Q: What does DD-PBE0 on HSE06 geometries give for a substitutional vanadium impurity at the Ga site in monoclinic Ga₂O₃ (charge +1, spin 1/2, on the Ga site with 6 O at a mean 2.00 Å, about Cs symmetry, nucleus: Ga with 4 O at 1.82 to 1.87 Å, 3.32 Å from the atom with the most spin, mean of 2 alike)?
A: The ⁶⁹Ga quadrupole coupling constant is 17.6 MHz and the Voronoi spin population of the atom is 0.004 electrons.